DFT results

formula & space group & system & theory & remark & highest optical phonon frequency at Γ [1/cm] \\
\hline
PtNiGe$_{2}$Si$_{2}$ & R$\bar{3}$m, no. 166 & +2.4% uniaxial deformation along [0001], cell otherwise fixed & MACE-MPA-0 (machine-learned potential) & without LO-TO splitting & 247 \\
B$_{2}$PN & I$\bar{4}$2d, no. 122 & - & GFN1-xTB (tight binding) & without LO-TO splitting & 897 \\
NbCo3Si4 & R3 & - & DFT-r2SCAN & without LO-TO splitting & 438 \\
MgHgPb$_{2}$As$_{3}$P & P1, no. 1 & lattice fixed to that of MgHgSn$_{2}$As$_{3}$P & DFT-r2SCAN & without LO-TO splitting & 369 \\
In$_{2}$PtAg & P4/mmm, no. 123 & - & DFT-r2SCAN & without LO-TO splitting & 164 \\
Ga3Al2Bi3Sb2 & C2 & +2.4% biaxial strain in the (001) plane & DFT-PBEsol & without LO-TO splitting & 281 \\
Ta2Co3Cu & R-3m & +4.5% shear strain between [0001] and [1-100] & DFT-r2SCAN & without LO-TO splitting & 402 \\
PdAuAgGa & I$\bar{4}$m2, no. 119 & - & PET-OMat-S (machine-learned potential) & without LO-TO splitting & 167 \\